Calculated properties

| Formula | Symmetry | Theory | Result |
|---|---|---|---|
| orthorhombic InZnAsSe | Pmn21 | r²SCAN | enthalpy of formation -0.59 eV per atom |
| CsKGeS2 | C2/m | r2SCAN+rVV10 | magnetic moment per atom 0.00 μ_B/atom |